Simulation summary

- α-cristobalite SiO2(101) with 4.9 single silanols per nm², reaction Ga-O-H* + SiMe3(NMe2) → Ga-O-SiMe3* + HNMe2 (next cycle's ligand exchange; following O-H* + GaMe3 → O-GaMe2* + CH4 and then O-GaMe2* + H2O → O-GaMe(OH)* + CH4 and then O-GaMe(OH)* + H2O → O-Ga(OH)2* + CH4; the grafted Ga is bonded to one O and one OH of the surface), 1.63 nm² cell: RPBE//r²SCAN+rVV10 (remark: not checked against measurements; includes a rearrangement of the surface; the starting surface has a lower form) reactant Ead (negative for exothermic adsorption) -0.31 eV